{"formula": "TiCs2PS", "sg": "P2/m, No. 10", "case": "Ge_P center, 1 in every 5 substituted", "xc": "PBEsol", "remark": "doubtful: it includes the strain energy of another functional's geometry", "substitutional energy [eV]": 0.87}